Calculated properties

regular Si atom (as a self-trapping site) near the interface of amorphous HfO2 on amorphous SiO2, 2.2 Å into the amorphous SiO2 from interface 1, at a site bonded to 4 O by HSE06 hybrid DFT (remark: one site in one model; a metastable level; this method missed its lab check) → vertical charge transition level above the VBM of amorphous HfO2 (charge -2 → -1) 3.67 eV, relaxation energy after the vertical transition from charge -2 to -1 1.63 eV, ΔQ between the relaxed geometries of charge states -1 and -2 4.0 amu^½ Å
interstitial H atom in the vicinity of the a-HfO2/a-Al2O3 interface, 2.7 Å into the amorphous HfO2 from interface 1, bonded to 1 O at charge +1, bonded to 2 Hf at charge -1 by HSE06 hybrid DFT (remark: one site in one model; a metastable level; includes a wider rearrangement of the stack; the H stays a proton, with its electrons on the stack's own atoms; its depth differs with its charge; this method missed its lab check; includes rebonding) → vertical charge transition level above the VBM of amorphous HfO2 (charge 0 → +1) 3.40 eV, relaxation energy after the vertical transition from charge 0 to +1 1.64 eV, ΔQ between the relaxed geometries of charge states +1 and 0 15.8 amu^½ Å